According to rev-vdW-DF2, the band of the O-H stretch of hydrogen-bonded OH bonded to Si (one mode per cell) at the reacting site before the step O-HfCl2(OH)* + H2O → O-HfCl(OH)2* + HCl (earlier: HfCl4 binds at O-H and loses Cl as HCl, then H2O replaces the grafted group's Cl with OH, releasing HCl) on low-cristobalite SiO2(101) (single-silanol coverage: 4.9 nm⁻²) (A_cell = 1.6 nm²) (remark: such values missed their lab check in r2SCAN+rVV10) has a ν̃_harm of 3277 1/cm.
At the r2SCAN meta-GGA level, a C–Sc defect pair (C(O)–Sc(Hf)) in o-HfO2 [#29] (charge +3, at a 3-fold site of O, C1 symmetry, local vibrational mode: the 2nd highest of 3, an asymmetric O-C-O stretch) (remark: its lab check passed, but had no case like this) shows a ν_harm of 1165 1/cm, a harmonic frequency with ¹³C substituted for ¹²C at the defect C atom of 1136 1/cm and a harmonic LVM frequency with one ¹⁶O located 1.33 Å from the defect C replaced by ¹⁸O of 1149 1/cm.